crystal & space group & system & theory & result \\
\hline
Zr$_{5}$TaSb$_{2}$ & C2/c, No. 15 & substitutional lead impurity at the antimony site, 1 out of 8 & r2SCAN & lattice constant a 12.60 Å; lattice constant b 11.27 Å; lattice constant c 5.653 Å; mean distance from the doped site to its 10 nearest neighbours 3.131 Å; change in volume per atom 0.390 % \\
Ca$_{4}$Ag$_{2}$ZnGa & R-3m, No. 166 & - & r2SCAN & lattice constant a 5.183 Å; lattice constant c 25.50 Å; density 4.292 g/cm³; mean distance to the nearest neighbour 3.165 Å; shortest distance between two atoms 3.159 Å \\
trigonal Se & P3$_{1}$21, No. 152 & substitutional silver dopant, 5.56% Ag doping & r2SCAN+D3(BJ) & lattice constant a 4.229 Å; lattice constant c 5.006 Å; mean distance from the doped site to its 2 nearest neighbours 2.609 Å; change in volume per atom -4.003 % \\
Ga8As3Sb5 & Amm2 & - & r2SCAN & lattice constant a 4.221 Å; lattice constant b 8.443 Å; lattice constant c 23.76 Å \\